NiSi(010) slab with one Ru atom substituted at the Ni site 3.3 Å below its Ni/Si-terminated surface, axes b < a < c; rev-vdW-DF2 (remark: this method missed its lab check on pure metals); E_f(Ru_Ni) vs. solid Ru and FM bulk Ni: 0.11 eV; impurity segregation energy, E(this site) − E(same site type 5.0 Å deep): -0.02 eV
substitutional Sb at the Ru site 4.3 Å below the Al-terminated RuAl(100) surface; r²SCAN+rVV10 on rescaled rev-vdW-DF2 geometries (remark: the same calculation in rev-vdW-DF2 missed its lab check on pure metals); Sb-on-Ru defect formation energy E_f (chemical potentials: gas-phase SbH3 − 3/2 H2 for Sb, elemental solid for Ru): 0.14 eV
RhAl(110) slab with one Sb atom substituted at the Al site 4.3 Å below its Al/Rh-terminated surface; RPBE on rescaled rev-vdW-DF2 geometries (remark: the same calculation in rev-vdW-DF2 missed its lab check on pure metals); Sb-on-Al defect formation energy E_f (chemical potentials: gas-phase SbH3 − 3/2 H2 for Sb, elemental solid for Al): 1.75 eV
single Ag-for-W substitution 3.1 Å under the terminating Si plane of tetragonal WSi2(112); r²SCAN+rVV10 on rescaled rev-vdW-DF2 geometries (remark: the same calculation in rev-vdW-DF2 missed its lab check on pure metals); substitution energy of Ag for W relative to bulk Ag and bulk W: 2.98 eV; impurity segregation energy, E(this site) − E(same site type 5.1 Å deep): -0.59 eV
CoSi(100) slab with one I atom substituted at the Si site 4.4 Å below its Co/Si-terminated surface; RPBE on rescaled rev-vdW-DF2 geometries (remark: the same calculation in rev-vdW-DF2 missed its lab check on pure metals; the clean slab may be magnetic); substitution energy of I for Si (I referenced to gas-phase HI minus ½ H2, Si to solid Si): 5.91 eV
Ti substituting for one Al atom at a depth of 2.3 Å in Al-terminated θ-CuAl2(001); r²SCAN+rVV10 on rescaled rev-vdW-DF2 geometries (remark: the same calculation in rev-vdW-DF2 missed its lab check on pure metals); substitution energy of Ti for Al relative to bulk Ti and bulk Al: -0.33 eV; impurity segregation energy, E(this site) − E(same site type 4.7 Å deep): 0.09 eV
Ta placed in a single Ti vacancy 4.2 Å below the γ-TiAl(110) surface with Al termination, indices of the four-atom cell; rev-vdW-DF2 (remark: this method missed its lab check on pure metals); substitution energy of Ta for Ti relative to bulk Ta and bulk Ti: 0.32 eV
Ti in place of one Al atom 5.4 Å below the Al-terminated Al3Ti(110) surface; rev-vdW-DF2 (remark: this method missed its lab check on pure metals); substitution energy of Ti for Al relative to bulk Ti and bulk Al: 0.78 eV
B in place of one Si atom in the top plane of the Ru/Si-terminated CsCl-type RuSi(110) surface; r²SCAN+rVV10 on rescaled rev-vdW-DF2 geometries (remark: the same calculation in rev-vdW-DF2 missed its lab check on pure metals); B-on-Si defect formation energy E_f (chemical potentials: gas-phase BH3 − 3/2 H2 for B, elemental solid for Si): 1.26 eV; impurity segregation energy, E(this site) − E(same site type 4.2 Å deep): 0.52 eV
Na substituted at the W position in non-crystalline W2C, mean over sites; DFT-r2SCAN (remark: not checked against measurements; a learned potential made the glass); substitutional defect formation energy (bulk Na and bulk W reservoirs): 1.46 eV
Si-terminated C54-TiSi2(111) with one Ti atom 4.7 Å below the surface replaced by Ta, axes a < b < c; RPBE on rescaled rev-vdW-DF2 geometries (remark: the same calculation in rev-vdW-DF2 missed its lab check on pure metals; the clean surface is partly reconstructed); substitution energy of Ta for Ti relative to bulk Ta and bulk Ti: 0.24 eV
Al_Ni substitutional defect 3.8 Å beneath the Ni-terminated (100) surface of δ-Ni2Si, axes b < a < c, Al relaxes off the site; rev-vdW-DF2 (remark: this method missed its lab check on pure metals; the clean slab may be magnetic; a host atom moved far off its site); E_f(Al_Ni) vs. solid Al and FM bulk Ni: 0.64 eV
I_W defect 4.4 Å below the W(110) surface; rev-vdW-DF2 (remark: this method missed its lab check on pure metals); substitution energy of I for W (I referenced to gas-phase HI minus ½ H2, W to solid W): 4.61 eV
Cu substituted at the Zr position in non-crystalline Ni50Zr50, mean over sites; PBEsol on r²SCAN geometries (remark: not checked against measurements; a learned potential made the glass; only 2 sites gave a value); substitutional defect formation energy (bulk Cu and bulk Zr reservoirs): 0.42 eV
W_Cu defect 3.7 Å below the Cu(110) surface; BEEF-vdW on rescaled rev-vdW-DF2 geometries (remark: the same calculation in rev-vdW-DF2 missed its lab check on pure metals); substitution energy of W for Cu relative to bulk W and bulk Cu: 2.16 eV
substitutional As at the Si site 5.4 Å below the Sc-terminated ScSi(010) surface, axes c < a < b; RPBE on rescaled rev-vdW-DF2 geometries (remark: the same calculation in rev-vdW-DF2 missed its lab check on pure metals); As-on-Si defect formation energy E_f (chemical potentials: gas-phase AsH3 − 3/2 H2 for As, elemental solid for Si): -0.56 eV
Ag in place of one Ta atom 4.6 Å below the Ta(110) surface; rev-vdW-DF2 (remark: this method missed its lab check on pure metals); substitution energy of Ag for Ta relative to bulk Ag and bulk Ta: 0.66 eV
Ni in place of one Sc atom 2.6 Å below the Al/Sc-terminated Al3Sc(111) surface; r²SCAN+rVV10 on rescaled rev-vdW-DF2 geometries (remark: the same calculation in rev-vdW-DF2 missed its lab check on pure metals); energy of substituting an atom from ferromagnetic solid nickel for scandium, with the removed atom going to solid scandium: 1.74 eV; impurity segregation energy, E(this site) − E(same site type 4.9 Å deep): -0.46 eV
Zn in place of one Ir atom 0.8 Å below the Si-terminated IrSi(011) surface, axes b < a < c; BEEF-vdW on rescaled rev-vdW-DF2 geometries (remark: the same calculation in rev-vdW-DF2 missed its lab check on pure metals); substitution energy of Zn for Ir relative to bulk Zn and bulk Ir: 0.68 eV
Ta_Rh defect 3.7 Å below the Rh(100) surface; BEEF-vdW on rescaled rev-vdW-DF2 geometries (remark: the same calculation in rev-vdW-DF2 missed its lab check on pure metals); substitution energy of Ta for Rh relative to bulk Ta and bulk Rh: -1.88 eV
Cu in place of one Al atom 4.1 Å below the Al/Co-terminated CoAl(110) surface; r²SCAN+rVV10 on rescaled rev-vdW-DF2 geometries (remark: the same calculation in rev-vdW-DF2 missed its lab check on pure metals; the slab may have a lower magnetic state); substitution energy of Cu for Al relative to bulk Cu and bulk Al: 1.99 eV
stepped Ir(211) with one Ir atom at a depth of 0.7 Å replaced by O, O relaxes off the site; RPBE on rescaled rev-vdW-DF2 geometries (remark: the same calculation in rev-vdW-DF2 missed its lab check on pure metals; metastable, as the impurity lies over 1 eV lower away from the site); substitutional formation energy E_f (μ_O from gaseous H2O minus H2, μ_Ir from bulk solid Ir): 2.25 eV; impurity segregation energy, E(this site) − E(same site type 4.6 Å deep): -2.14 eV
Si substituted at the Ru position in non-crystalline Ru37Ta37N26, mean over sites; PBEsol on r²SCAN geometries (remark: not checked against measurements; a learned potential made the glass; only 2 sites gave a value); substitutional defect formation energy (bulk Si and bulk Ru reservoirs): -0.59 eV
substitutional Hf at the Pt site 4.0 Å below the Si-terminated PtSi(011) surface, axes b < a < c; rev-vdW-DF2 (remark: this method missed its lab check on pure metals); substitution energy of Hf for Pt relative to bulk Hf and bulk Pt: 0.67 eV
Pd on Ta's site in amorphous Ta2N, mean over sites; DFT-r2SCAN (remark: not checked against measurements; a learned potential made the glass); substitutional defect formation energy (bulk Pd and bulk Ta reservoirs): 1.23 eV
F_Mo defect 3.0 Å below the Mo(100) surface, F relaxes off the site; r²SCAN+rVV10 on rescaled rev-vdW-DF2 geometries (remark: the same calculation in rev-vdW-DF2 missed its lab check on pure metals); substitution energy of F for Mo (F referenced to gas-phase HF minus ½ H2, Mo to solid Mo): 3.45 eV; impurity segregation energy, E(this site) − E(same site type 4.6 Å deep): -0.69 eV
S_Si in NiSi2(111) (Si-terminated, top-plane site); r²SCAN+rVV10 on rescaled rev-vdW-DF2 geometries (remark: the same calculation in rev-vdW-DF2 missed its lab check on pure metals); substitutional formation energy E_f (μ_S from gaseous H2S minus H2, μ_Si from bulk solid Si): -0.05 eV; impurity segregation energy, E(this site) − E(same site type 4.6 Å deep): -1.62 eV
P_Nb defect 4.6 Å below the Nb(110) surface; rev-vdW-DF2 (remark: this method missed its lab check on pure metals); P-on-Nb defect formation energy E_f (chemical potentials: gas-phase PH3 − 3/2 H2 for P, elemental solid for Nb): -1.53 eV
stepped Ru(10-15) with one Ru atom at a depth of 2.3 Å replaced by Br; RPBE on rescaled rev-vdW-DF2 geometries (remark: the same calculation in rev-vdW-DF2 missed its lab check on pure metals; metastable, as the impurity lies over 1 eV lower away from the site); substitution energy of Br for Ru (Br referenced to gas-phase HBr minus ½ H2, Ru to solid Ru): 4.45 eV; impurity segregation energy, E(this site) − E(same site type 3.9 Å deep): -0.22 eV
substitutional O at the Co site 3.8 Å below the Si-terminated CoSi2(111) surface, O relaxes off the site; BEEF-vdW on rescaled rev-vdW-DF2 geometries (remark: the same calculation in rev-vdW-DF2 missed its lab check on pure metals; the thin clean slab is slightly more stable with its upper planes slid); E_sub (O vs. H2O(g) − H2(g), Co vs. FM solid Co): 2.13 eV
single Mg-for-Si substitution in the top atomic layer of the Si-terminated (112) facet of tetragonal-phase MoSi2; r²SCAN+rVV10 on rescaled rev-vdW-DF2 geometries (remark: the same calculation in rev-vdW-DF2 missed its lab check on pure metals); substitution energy of Mg for Si relative to bulk Mg and bulk Si: -0.34 eV; impurity segregation energy, E(this site) − E(same site type 4.4 Å deep): -1.77 eV
Cu_Pd defect 1.9 Å below the Pd(100) surface; rev-vdW-DF2 (remark: this method missed its lab check on pure metals); substitution energy of Cu for Pd relative to bulk Cu and bulk Pd: -0.28 eV; impurity segregation energy, E(this site) − E(same site type 3.9 Å deep): -0.03 eV